Computed values

crystal; space group; system; theory; remark; result
dissociation of adsorbed AlBrI2 into adsorbed AlBrI and an adsorbed I atom on Al-terminated γ-TiAl(110); -; -; optB88-vdW//rev-vdW-DF2; this method puts whole depositions too far uphill; reaction energy relative to isolated adsorbed species, without coadsorbate interactions -0.04 eV
polar orthorhombic (Pca21) HfO2 with Eu on 6.25% of the cation sites and compensating vacancies on 1.56% of the O sites; -; unstressed, disorder represented by a single Hf30Eu2O63 quasirandom cell; HSE06; not checked against measurements; "a 5.268 angstrom; lattice constant b 5.055 angstrom; c 5.096 angstrom"
Zr-substituted InGaZnO4 (R3m, 25% of the Ga sublattice, 3.1×10²¹ cm⁻³); -; Ga/Zn layer-ordered crystal, periodic neutral dopants, pristine r2SCAN cell, no SOC; LAK on r2SCAN geometries; "not checked against measurements; the Fermi level is uncertain"; electron Fermi energy referenced to the conduction band edge 1.860 eV
gaseous GeH2(NH2); -; name: amidodihydridogermanium; ωB97M-V//ωB97X-D3(BJ); not checked against measurements; "ionisation energy (vertical) 7.78 eV; adiabatic ionization energy 6.81 eV; vertical electron affinity 0.62 eV; adiabatic electron affinity (AEA) 1.40 eV; vertical detachment energy of the anion 2.17 eV"
ZnS; F-43m; intrinsic stacking fault on (111), under 3% compressive strain along the plane's normal, counting the work against that constant stress, repeated every 51 Å; HSE06 on r2SCAN geometries; not checked against measurements; calculated energy gap Eg of the pristine crystal (no fault) 3.388 eV
the gas-phase ligand exchange SiH2I2 + Al(CH3)3 → SiHI2CH3 + AlH(CH3)2; -; -; r2SCAN-D4//ωB97X-D3(BJ); not checked against measurements; ΔrH(298 K) -11.0 kJ mol⁻¹
thermal atomic layer deposition of TiSi on the silicon-terminated TiSi(210) surface (lattice parameters b < c < a) using TiI4 followed by SiH2I2; -; doses: 10 Pa for 2 s then 100 Pa for 10 s, with 5 s purges; a mean-field microkinetic model on r2SCAN+rVV10//rev-vdW-DF2 (worse than guessing on published processes); "this model missed its lab check; some by-products' volatility is assumed; no growth of TiSi; that may be false, as this functional puts deposition too far uphill"; "net areal density of Si atoms added per cycle at 100 °C 0.00 atoms/nm²; net areal density of Ti atoms added per cycle at 100 °C 0.00 atoms/nm²; net areal density of Si atoms added per cycle at 200 °C 0.00 atoms/nm²; net areal density of Ti atoms added per cycle at 200 °C 0.00 atoms/nm²; net areal density of Si atoms added per cycle at 300 °C 0.00 atoms/nm²; net areal density of Ti atoms added per cycle at 300 °C 0.00 atoms/nm²"
amorphous InGaZnO4 of low density (5.24 g/cm³); -; "O atom (bonded to 1 In, 2 Ga and 1 Zn; 3.30 Å from the defect) at an O vacancy (charge +2; the missing O was bonded to 2 In and 2 Zn; nearest metals In at 2.4 Å, Zn at 2.4 Å, Zn at 2.5 Å, In at 2.7 Å and Ga at 3.4 Å)"; r²SCAN; "not checked against measurements; a learned potential made the glass; without the cell's charged background, about 0.2 eV higher per unit of positive charge; with the core hole its sign may differ"; "initial-state ΔBE(O 1s) vs. the O mean in the defect-free film 0.71 eV; initial-state ΔBE(O 1s) vs. the same atom without the defect 0.16 eV"
GaN(0001)-(2×2):H with N adatoms; -; reaction H* + H* → H2(g) (recombinative desorption) at an adatom and the nearest rest atom (N-H and Ga-H), 1.05 nm² supercell; transition-state theory on r2SCAN+rVV10; this method missed its lab check on barriers; "log10(k/s⁻¹) at 700 °C -2.1; log10(k/s⁻¹) at 900 °C 0.6; log10(k/s⁻¹) at 1100 °C 2.5"
amorphous In-Zn oxide (In:Zn = 1:3); -; O atom (bonded to 2 In and 2 Zn at 2.07 to 2.15 Å), defect-free, quenched sample 2; LAK on r2SCAN geometries; "such values missed their lab check; a learned potential made the glass"; C_Q (e²qQ/h) of ¹⁷O 3.41 MHz
RuAl; Pm-3m; in shear on (112) along [-1-11], other stresses relaxed; r²SCAN; -; "lowest phonon frequency at 14% shear strain (small-supercell wavevectors, translational modes excluded, negative if imaginary) 2.38 THz; lowest phonon frequency at 21% shear strain (small-supercell wavevectors, translational modes excluded, negative if imaginary) 0.60 THz"
an isolated pair of neutral N and Ar atoms; -; lowest electronic state found; scalar-relativistic r2SCAN; -; relative energy E_rel of the second-lowest vs. the lowest electronic configuration found at 1.8 Å 0.01 eV
gaseous RhCl(OH)⁺; -; triplet, cation of: chloro(hydroxo)rhodium; ωB97X-D3(BJ); -; "harmonic wave number ν̃ of vibration 1 of 6 in order of increasing energy 185 1/cm; harmonic wave number ν̃ of vibration 2 of 6 in order of increasing energy 360 1/cm; harmonic wave number ν̃ of vibration 3 of 6 in order of increasing energy 461 1/cm; harmonic wave number ν̃ of vibration 4 of 6 in order of increasing energy 778 1/cm; harmonic wave number ν̃ of vibration 5 of 6 in order of increasing energy 987 1/cm; harmonic wave number ν̃ of vibration 6 of 6 in order of increasing energy 3679 1/cm"
amorphous Si3N4 with 4.3 NH2 and 4.3 NH per 100 Å² versus amorphous SiO2 with 4.1 OH per 100 Å²; -; "initial uptake of HfCl4 after the inhibitor butanal (100 Pa; a layer with a one-molecule gap in each cell wherever it stays), 10 Pa precursor partial pressure"; transition-state theory on rev-vdW-DF2//r2SCAN+rVV10 (no better than guessing on published processes); "this method missed its lab check on sticking probabilities; first steps on ideal surfaces, not a film's selectivity; one patch of a glass that a learned potential made; the slab has a lower form; this approach missed its lab check on selectivity"; "log10 of the Si3N4/SiO2 uptake rate ratio at 150 °C 0.1; log10 of the Si3N4/SiO2 uptake rate ratio at 250 °C 0.4; log10 of the Si3N4/SiO2 uptake rate ratio at 350 °C 1.0"
the reaction CH2NH* → CH2N* + H* on Si-terminated C49-TiSi2(021) (axes a < c < b); -; -; RPBE//rev-vdW-DF2; "not checked against measurements; the surface itself rearranges"; reaction energy relative to isolated adsorbed species, without coadsorbate interactions -0.12 eV
amorphous multicomponent oxide with In, Ga and Zn cations in a mole ratio of 2:3:1; -; "In atom (neighbours O at 2.09, 2.11, 2.13, 2.21 and 2.32 Å; nearest metal In at 2.99 Å; 1.93 Å from the defect) at an O vacancy holding one H (charge 0; as H on metal; the missing O was bonded to 2 In, 1 Ga and 1 Zn; nearest metals In at 1.9 Å, In at 2.0 Å, In at 2.6 Å, In at 2.8 Å and Ga at 3.4 Å)"; HSE06 on r2SCAN geometries; "not checked against measurements; a learned potential made the glass; this method's Ga and In couplings were 30 to 70% too small in two measured radicals; the isotropic part lacks core polarization; this form is never the stable one in HSE06"; "isotropic hyperfine parameter a for In-115 830 MHz; ¹¹⁵In hyperfine coupling tensor principal component (smallest in magnitude) 782 MHz; ¹¹⁵In A-tensor principal value (middle by absolute value) 784 MHz; ¹¹⁵In HFCC (largest-magnitude principal component) 924 MHz"
Si_Al at the metastable Σ5 (310)[001] STGB in θ-CuAl2; -; solute coverage of one atom per 0.91 nm²; RPBE; not checked against measurements; Δ(2γ_int) per solute atom in the Rice-Wang model, solute in the as-cleaved position (negative = embrittling) 0.18 eV
Si2 W1; No. 139; C11b structure, equibiaxial tension in the (001) plane, out-of-plane stress relaxed; r²SCAN; past the first instability in r2SCAN; ρv² of the softest acoustic branch as q → 0 (ε_biaxial = 14%) 54.1 GPa
polar orthorhombic (Pca21) ZrO2 with La on 12.5% of the cation sites and Nb on 12.5% of the cation sites; -; unstressed, disorder represented by a single Zr24La4Nb4O64 quasirandom cell; GGA-PBEsol; "not checked against measurements; the polar phase is strongly distorted"; "a 5.344 angstrom; lattice constant b 5.114 angstrom; c 5.160 angstrom"
bare Mo(110) surface; -; "reaction HfCl4 → HfCl4* (between the inhibitors) at a full inhibitor layer of (dimethylamino)trimethylsilane (bound by SiMe3(NMe2) → SiC5H14N* + ½ H2; 2.0 per nm²), A = 1.54 nm², P = 10 Pa"; transition-state theory on rev-vdW-DF2//r2SCAN+rVV10; "not checked against measurements; from a constrained structure, not a true saddle; the inhibitors move aside, over an unknown barrier; the top may be a constrained point on the way into the layer; with estimated vibrations"; log10(k/s⁻¹) from the adsorbed state at 250 °C 9.1
cubic Y2O3; -; oxygen divacancy, charge -1, spin 1/2, about C2 symmetry, nucleus: Y with 4 O at 2.31 to 2.34 Å, with the most spin; r2SCAN on HSE06 geometries; "hardly checked against measurements for such a metal; the orbital term is left out, and may be large; the isotropic part lacks core polarization"; "⁸⁹Y isotropic hyperfine coupling constant -31.6 MHz; A_dip(⁸⁹Y) (A∥ = A_iso + 2A_dip) -3.95 MHz"
gas-phase reaction GaCl2(NC4H8) → GaCl2 + NC4H8; -; NC4H8: pyrrolidino; a collision-limit estimate on ωB97M-V//PBE0-D3(BJ); not checked against measurements; "common logarithm of an upper bound on the high-pressure-limit rate constant in s⁻¹ at 200 °C -13.4; common logarithm of an upper bound on the high-pressure-limit rate constant in s⁻¹ at 300 °C -7.6; common logarithm of an upper bound on the high-pressure-limit rate constant in s⁻¹ at 400 °C -3.5"
gas-phase electron–TiF2(OH)2 collision process yielding the TiF(OH)2⁺ fragment ion, a neutral F atom and 2 free electrons; -; -; CCSD(T)//ωB97X-D3(BJ); not checked against measurements; thermochemical threshold Eth(0 K) 13.75 eV
Ge(001)-(2×1), bare except at the reaction site; -; "reaction BH2* → BH* + H* (decomposition of an adsorbed fragment; the group's H moves to a surface Ge atom that is three or more bonds from its site, and its B atom bonds to a surface Ge atom that is two bonds from its site) at the two atoms of one dimer (Ge-BH2 and Ge-H), 2.56 nm² supercell"; HSE06-D3(BJ)//r2SCAN+rVV10; "not checked against measurements; a state with two lone dangling bonds may have a lower, spin-polarized form; the surface rearranged as it relaxed"; energy of the products relative to the reactants 0.67 eV